Simulation summary

We ran DFT (r2SCAN) on Ho2Hg3Pb3 [Pmmm] and found that its calculated density is 12.65 g/cm3, its decomposition energy (negative if stable) is 4 meV per atom and its Fermi-level density of states is 0.46 per eV per atom.

We ran DFT (r2SCAN) on BaZnGaF7 [P2_1/c, No. 14] and found that its calculated density is 5.14 g/cm3, its decomposition energy (negative if stable) is -4 meV per atom and its cohesive energy E_c is 4.50 eV atom⁻¹.

We ran DFT (r2SCAN) on ScTa2Al4 [I4/mmm] and found that its calculated density is 6.92 g/cm3, its decomposition energy (negative if stable) is 25 meV per atom, its cohesive energy E_c is 5.29 eV atom⁻¹ and its Fermi-level density of states is 0.35 per eV per atom.

We ran r²SCAN+U on MgFe2O(AsO4)2 [Pnma, No. 62] and found that its calculated density is 4.13 g/cm3 and its decomposition energy (negative if stable) is 66 meV per atom.